First-principles data

| Crystal | Symmetry | System | Method | Remark | E_seg at the site nearest the fault plane, negative for binding [eV] | Segregation energy at the lowest-energy site near the fault (negative = bound) [eV] |
|---|---|---|---|---|---|---|
| niobium metal (Nb) | Im-3m, cubic | Ru solute atom at an Nb lattice site, coherent TB on (112),, after a lateral shift from the ideal structure | PBEsol on r2SCAN geometries | not checked against measurements | 0.195 | 0.103 |